Calculated properties

| formula | symmetry | theory | net magnetic moment [μB per atom] |
|---|---|---|---|
| Co2In2Zr3 | Cmmm, No. 65 | r²SCAN | 0.0 |